{"compound": "monoclinic ZrO2", "system": "interstitial tantalum atom", "method": "r2SCAN with HSE06 band edges", "remark": "a lower state may be missing; an unsure finite-size correction; such peaks were too low in GaN", "emission peak energy for radiative electron capture in charge state +5 [eV]": 2.01}
{"compound": "alpha-Si3N4", "system": "interstitial tantalum atom", "method": "r2SCAN with HSE06 band edges", "remark": "a lower state may be missing; such peaks were too low in GaN", "emission peak energy for radiative electron capture in charge state +2 [eV]": 2.82}
{"compound": "cristobalite-like GeSe2", "space_group": "I-42d, #122", "system": "carbon replacing selenium", "method": "r2SCAN+rVV10 with HSE06 band edges", "remark": "such peaks were too low in GaN", "photoluminescence peak energy for radiative recombination of a valence-band hole with the defect in charge state -2 [eV]": 1.17}
{"compound": "CuAu-I Ga0.5Al0.5As", "system": "interstitial nitrogen atom, atomically ordered alloy", "method": "r2SCAN with HSE06 band edges", "remark": "a lower state may be missing; such peaks were too low in GaN", "photoluminescence peak energy for radiative recombination of a valence-band hole with the defect in charge state -1 [eV]": 0.54}
{"compound": "ordered Hf0.5Zr0.5O2", "space_group": "Cmmm, #65", "system": "gadolinium replacing zirconium", "method": "r2SCAN with HSE06 band edges + a polaron self-interaction correction", "remark": "such peaks were too low in GaN; this method missed its lab check on levels", "emission peak energy for radiative electron capture in charge state 0 [eV]": 3.53}
{"compound": "zincblende AlAs", "system": "carbon replacing aluminum", "method": "r2SCAN with HSE06 band edges", "remark": "such peaks were too low in GaN; this method missed its lab check on levels", "photoluminescence peak energy for radiative recombination of a valence-band hole with the defect in charge state 0 [eV]": 1.10}
{"compound": "cuprite Cu2O", "system": "cobalt replacing copper", "method": "r2SCAN with HSE06 band edges", "remark": "such peaks were too low in GaN; this method missed its lab check on levels", "emission peak energy for radiative electron capture in charge state +1 [eV]": 1.18}
{"compound": "monoclinic Ga2O3", "system": "interstitial silver atom", "method": "r2SCAN with HSE06 band edges", "remark": "a lower state may be missing; such peaks were too low in GaN", "emission peak energy for radiative electron capture in charge state +2 [eV]": 2.16}
{"compound": "cadmoselite (CdSe)", "system": "chromium replacing cadmium", "method": "r2SCAN+rVV10 with HSE06 band edges", "remark": "such peaks were too low in GaN; this method missed its lab check on levels", "emission peak energy for radiative electron capture in charge state +1 [eV]": 0.54}
{"compound": "h-BN", "space_group": "P6_3/mmc, #194", "system": "phosphorus replacing boron", "method": "r2SCAN+rVV10 with HSE06 band edges", "remark": "such peaks were too low in GaN", "emission peak energy for radiative electron capture in charge state +1 [eV]": 2.79}
{"compound": "zincblende GaAs", "space_group": "F-43m, #216", "system": "carbon replacing gallium", "method": "r2SCAN with HSE06 band edges", "remark": "such peaks were too low in GaN; this method missed its lab check on levels", "photoluminescence peak energy for radiative recombination of a valence-band hole with the defect in charge state 0 [eV]": 0.78}
{"compound": "3R-MoS2", "space_group": "R3m, #160", "system": "carbon replacing molybdenum", "method": "r2SCAN+rVV10 with HSE06 band edges", "remark": "such peaks were too low in GaN", "emission peak energy for radiative electron capture in charge state 0 [eV]": 0.79}
{"compound": "zincblende GaSb", "system": "interstitial molybdenum atom", "method": "r2SCAN+rVV10 with HSE06 band edges", "remark": "an unsure finite-size correction; a lower state may be missing; such peaks were too low in GaN", "emission peak energy for radiative electron capture in charge state +1 [eV]": 0.38}
{"compound": "wurtzite AlN", "space_group": "P63mc", "system": "W on Al's site", "method": "r2SCAN with HSE06 band edges", "remark": "such peaks were too low in GaN", "emission peak energy for radiative electron capture in charge state +2 [eV]": 2.50}
{"compound": "3C-SiC", "space_group": "F-43m", "system": "Br on C's site", "method": "r2SCAN with HSE06 band edges", "remark": "an unsure finite-size correction; such peaks were too low in GaN", "photoluminescence peak energy for radiative recombination of a valence-band hole with the defect in charge state +2 [eV]": 1.29}
{"compound": "2H-WSe2", "space_group": "P63/mmc", "system": "Sn on Se's site", "method": "r2SCAN+rVV10 with HSE06 band edges", "remark": "such peaks were too low in GaN", "emission peak energy for radiative electron capture in charge state 0 [eV]": 0.71}
{"compound": "Al3 N4 Y1", "space_group": "Cm, #8", "system": "interstitial cobalt atom, atomically ordered alloy", "method": "r2SCAN with HSE06 band edges", "remark": "a lower state may be missing; a charge may not be stable; such peaks were too low in GaN", "emission peak energy for radiative electron capture in charge state +2 [eV]": 1.08}
{"compound": "alpha-TeO2", "system": "chlorine replacing oxygen", "method": "r2SCAN with HSE06 band edges", "remark": "such peaks were too low in GaN; this method missed its lab check on levels", "photoluminescence peak energy for radiative recombination of a valence-band hole with the defect in charge state -1 [eV]": 1.71}
{"compound": "cubic Y2O3", "space_group": "Ia-3, #206", "system": "indium replacing yttrium, substitutional site 8a, coordination number 6 with O ligands, mean bond length at the site 2.28 Å", "method": "r2SCAN with HSE06 band edges", "remark": "such peaks were too low in GaN", "photoluminescence peak energy for radiative recombination of a valence-band hole with the defect in charge state -2 [eV]": 3.09}